According to HSE, Ga substituting for Zn (next to 4 Te) in Zn4SeTe3 (Pmm2) (1 in 16) has a computed largest Eg near the Fermi energy of 1.731 eV and a computed HOMO-LUMO energy gap ΔEHL of 0.000 eV.
According to GGA-PBEsol, the (100) surface of Ca2GeP2 (Cmc21) (5.7 Å film) has a surface energy γ of 0.8 J/m^2.
At the PET-OMat-S (machine-learned potential) level, a neutral Si vacancy defect (next to 1 Nb, 4 Si and 3 Ti) in titanium niobium silicide (TiNbSi₄) (C2/m, #12) (36-atom cell, from the pure elements) shows an energy of formation of 1.0 eV.
At the r²SCAN level, Mg-site Cd (site 1 of 2) in intermetallic Mg₄Sc₅Ni (P4/mmm, #123) (12.5% Cd) (remark: doubtful: a missing or small moment may come from starting with too little spin, or none) shows a total spin moment per cell of 0.005 Bohr magnetons and a largest atomic spin magnetic moment of 0.001 Bohr magnetons.